Simulation summary

| crystal | theory | remark | result |
|---|---|---|---|
| cubic CoAl(110)/orthorhombic Bi2S3(100) | r2SCAN+rVV10 with HSE06 band edges | this method failed a lab check: a barrier's change between two metals on one substrate | electron barrier -0.0527 eV; hole barrier 1.68 eV |
| Fm-3m Ag(111) on Fm-3m Rb2S(110), fit 3 | r2SCAN+rVV10 | this method failed a lab check: work of separation | work of separation 0.644 J/m² |
| TiGe2/SiGe(100) interface | r2SCAN | - | interface energy 1.26 J/m² |
| InSe(0001) [P-6m2]/cubic CeO2(111) heterojunction | r2SCAN+rVV10 with HSE06 band edges | - | valence offset (film less substrate) 1.26 eV; conduction offset (film less substrate) -1.12 eV |
| orthorhombic CaCl2(010) on top of cubic BaO(100) | r2SCAN+rVV10 | - | work of separation 0.184 J/m²; shortest distance across 3.39 Å; interface dipole 0.262 eV |
| orthorhombic PtSi(101) on top of cubic SrTiO3(110) | r2SCAN+rVV10 | - | shortest distance across 1.67 Å; interface dipole 1.03 eV |
| tetragonal Sr2Nb5O9(001) on top of orthorhombic TaB(010) | r2SCAN+rVV10 | - | work of separation 2.62 J/m²; shortest distance across 2.18 Å; contact potential -1.71 eV |
| cubic Co2FeAl(110) on top of hexagonal MnSb(10-10) | r2SCAN+rVV10 | - | work of separation 2.50 J/m²; shortest distance across 2.48 Å; contact potential 0.146 eV |
| hexagonal BN(0001) on top of cubic GaP(110) | r2SCAN+rVV10 | - | work of separation 0.262 J/m²; shortest distance across 3.40 Å; interface dipole -0.240 eV |
| cubic Al(111) on top of rhombohedral CdCl2(0001) | r2SCAN+rVV10 | this method failed a lab check: work of separation | work of separation 0.230 J/m² |
| tetragonal In(101) on top of orthorhombic Zr3AlN(010), fit 3 | r2SCAN+rVV10 | - | work of separation 2.93 J/m²; shortest distance across 3.06 Å; contact potential -0.0767 eV |
| tetragonal MgGeP2(001)/monoclinic Ca3WO6(001) heterojunction | r2SCAN+rVV10 with HSE06 band edges | - | valence offset (film less substrate) 3.43 eV; conduction offset (film less substrate) 0.891 eV |